{"formula": "PbRuSe₄", "sg": "Cmmm, no. 65", "xc": "MACE-MPA-0 (machine-learned potential)", "maximum zone-centre vibrational frequency of the computational cell [cm⁻¹]": 195.8}
{"formula": "AgNbS₃", "sg": "R-3, no. 148", "case": "R3 order with 38% unlike pairs", "xc": "MACE-MPA-0 (machine-learned potential)", "maximum zone-centre vibrational frequency of the computational cell [cm⁻¹]": 393.7, "ΔE relative to the R3c configuration [meV atom⁻¹]": -56.20}
{"formula": "In", "sg": "R-3m", "xc": "LDA", "maximum zone-centre vibrational frequency of the computational cell [cm⁻¹]": 153.3}
{"formula": "TaVN2", "sg": "P-6m2", "case": "P-6m2 order with 33% unlike pairs", "xc": "PET-MAD-S 1.6 (machine-learned potential)", "maximum zone-centre vibrational frequency of the computational cell [cm⁻¹]": 685.2, "ΔE relative to the P3m1 configuration [meV atom⁻¹]": 30.60}
{"formula": "alpha-PbO2-type SnO2", "sg": "Pbcn", "xc": "PBEsol", "maximum zone-centre vibrational frequency of the computational cell [cm⁻¹]": 713.3}
{"formula": "ordered PbZr₀.₅Ti₀.₅O₃", "sg": "P4/mbm, no. 127", "xc": "SevenNet-0+D3(BJ) (machine-learned potential)", "maximum zone-centre vibrational frequency of the computational cell [cm⁻¹]": 781.5, "ΔE relative to the I4/m configuration [meV atom⁻¹]": 6.542}
{"formula": "ordered Sc₀.₂₅In₀.₅Al₀.₂₅N", "sg": "Fmmm, no. 69", "xc": "PBE", "maximum zone-centre vibrational frequency of the computational cell [cm⁻¹]": 628.2, "ΔE relative to the Pmmm configuration [meV atom⁻¹]": -35.60}
{"formula": "Sn3STe2", "sg": "P3m1", "case": "P3m1 order with 17% unlike pairs", "xc": "PET-OMAD-S (machine-learned potential)", "maximum zone-centre vibrational frequency of the computational cell [cm⁻¹]": 196.7, "energy relative to the P-3m1 ordering with 33% unlike pairs [meV atom⁻¹]": 0.855}
{"formula": "copper (Cu)", "xc": "PET-OMat-S (machine-learned potential)", "maximum zone-centre vibrational frequency of the computational cell [cm⁻¹]": 243.6}
{"formula": "CoW", "sg": "Pm-3m, no. 221", "xc": "PET-OMat-S (machine-learned potential)", "maximum zone-centre vibrational frequency of the computational cell [cm⁻¹]": 119.4}
{"formula": "Sr2ZrHfO6", "sg": "P4/mbm", "xc": "MACE-MPA-0+D3(BJ) (machine-learned potential)", "maximum zone-centre vibrational frequency of the computational cell [cm⁻¹]": 793.9, "ΔE relative to the I4/m configuration [meV atom⁻¹]": 0.176}
{"formula": "A-type gadolinium(III) oxide", "xc": "MACE-MPA-0 (machine-learned potential)", "maximum zone-centre vibrational frequency of the computational cell [cm⁻¹]": 555.0}
{"formula": "rhombohedral Sb", "sg": "R-3m", "xc": "PBE", "maximum zone-centre vibrational frequency of the computational cell [cm⁻¹]": 148.6}
{"formula": "AlBiGaInSb₄", "sg": "Ama2, no. 40", "xc": "PET-OMAD-S (machine-learned potential)", "maximum zone-centre vibrational frequency of the computational cell [cm⁻¹]": 285.9, "ΔE relative to the I-4 configuration [meV atom⁻¹]": -0.641}
{"formula": "palladium (Pd)", "xc": "SevenNet-l3i5 (machine-learned potential)", "maximum zone-centre vibrational frequency of the computational cell [cm⁻¹]": 190.8}
{"formula": "HfS₄Sn", "sg": "I2₁2₁2₁, no. 24", "xc": "PET-OMAD-S (machine-learned potential)", "maximum zone-centre vibrational frequency of the computational cell [cm⁻¹]": 404.1, "ΔE relative to the I-4m2 configuration [meV atom⁻¹]": -15.77}
{"formula": "CuNaO", "sg": "P4/mmm, no. 123", "xc": "PBE", "maximum zone-centre vibrational frequency of the computational cell [cm⁻¹]": 737.8}
{"formula": "Fe", "sg": "I4/mmm", "case": "+2.4% uniaxial strain along [001]", "xc": "EAM (force field)", "maximum zone-centre vibrational frequency of the computational cell [cm⁻¹]": 249.6}
{"formula": "rhombohedral potassium metaniobate", "xc": "PBE", "maximum zone-centre vibrational frequency of the computational cell [cm⁻¹]": 862.2}
{"formula": "Cl₂OPbSn", "sg": "Pmmn, no. 59", "xc": "SevenNet-0 (machine-learned potential)", "maximum zone-centre vibrational frequency of the computational cell [cm⁻¹]": 400.2}
{"formula": "CrMo₂N₄Ti", "sg": "P2/m, no. 10", "xc": "PET-OMat-S (machine-learned potential)", "maximum zone-centre vibrational frequency of the computational cell [cm⁻¹]": 598.7}
{"formula": "O₆SnSr₂Zr", "sg": "P4/mbm, no. 127", "xc": "rigid-ion Morse (force field)", "maximum zone-centre vibrational frequency of the computational cell [cm⁻¹]": 925.8, "ΔE relative to the I4/m configuration [meV atom⁻¹]": 0.856}
{"formula": "MnNd₂O₄", "sg": "Fmmm, no. 69", "xc": "MACE-MPA-0 (machine-learned potential)", "remark": "doubtful: it relaxed to a cell whose proportions differ from the given one's by over 8%", "maximum zone-centre vibrational frequency of the computational cell [cm⁻¹]": 661.4}
{"formula": "manganese monosulfide (MnS)", "sg": "R-3m, no. 166", "case": "-0.75% biaxial strain in the (0001) plane", "xc": "PET-OMat-S (machine-learned potential)", "maximum zone-centre vibrational frequency of the computational cell [cm⁻¹]": 279.6}